Simulation summary

compound & system & functional & result \\
\hline
rock salt ZnO with Li on 25% of the cation sites and Y on 25% of the cation sites & stress-free, one quasi-random Zn24Li12Y12O48 cell & r2SCAN+rVV10 & mean Bader charge of Zn 1.29 e; mean Bader charge of Y 2.16 e; mean Bader charge of Li 0.90 e; mean Bader charge of O -1.41 e \\
zinc blende Zn0.67Mg0.33O with Li on 8.33% of the cation sites and compensating vacancies on 4.17% of the O sites & stress-free, one quasi-random Zn28Mg16Li4O46 cell & r2SCAN+rVV10 & mean Bader charge of Zn 1.25 e; mean Bader charge of Mg 1.73 e; mean Bader charge of Li 0.89 e; mean Bader charge of O -1.44 e \\
layered hexagonal ZnO (layers constrained to be planar) doped with 8.33% Li on the cation sublattice and charge-compensated by 4.17% vacancies on the O sublattice & 0 GPa, Zn$_{44}$Li$_4$O$_{46}$ quasirandom supercell, single configuration & r2SCAN+rVV10 & mean Bader charge of Zn 1.30 e; mean Bader charge of Li 0.89 e; mean Bader charge of O -1.32 e \\
zb-Zn$_{0.67}$Mg$_{0.33}$O:Sc with Sc on 12.5% of cation sites and compensating cation vacancies on 6.25% & 0 GPa, Zn$_{23}$Mg$_{16}$Sc$_6$O$_{48}$ quasirandom supercell, single configuration & r2SCAN+rVV10 & mean Bader charge of Zn 1.26 e; mean Bader charge of Mg 1.73 e; mean Bader charge of Sc 2.02 e; mean Bader charge of O -1.43 e \\